DFT results

- AgAuS2 (No. 12), ε = +2% along [100], all other strain components zero: r2SCAN+D3(BJ) mean distance to the nearest neighbour 2.393 Å, shortest distance from Ag to its first shell of neighbours 2.448 Å, longest distance from Ag to its first shell of neighbours 2.448 Å